Task: estimate the r2SCAN+D4 result for Li2TiN2 in P-3m1.
Answer: formation energy per atom -1.3 eV per atom

Task: estimate the r2SCAN result for MnSc4AlNb6O24 in P-1.
Answer: min(E_non-FM) − EFM -17 meV per magnetic atom

Task: estimate the r2SCAN result for NiGeO3 in R-3.
Answer: total magnetic moment per atom 0.0 μ_B/atom

Task: estimate the r2SCAN result for the (10-12) surface plane of ScBC in P6_3/mmc.
Answer: surface energy 1.9 J/m2